Calculated properties

crystal & system & method & remark & binding energy (positive if bound) relative to interstitial F 5.2 Å into the amorphous GeO2 (Fermi level at the VBM of Ge) [eV] & binding energy (positive if bound) relative to interstitial F 5.2 Å into the amorphous GeO2 (Fermi level at mid-gap of Ge) [eV] \\
\hline
a Ge dangling bond (backed by three O) with added F near the interface of nitrided GeO2 on Ge(001) & 5.1 Å into the amorphous GeO2 from interface 1 & DFT-r2SCAN & one site in one model; the defect moves or rebonds away from this site; the site was built around H, so may be tight; a lower structure may be missing; not checked against measurements & 1.26 & 1.26 \\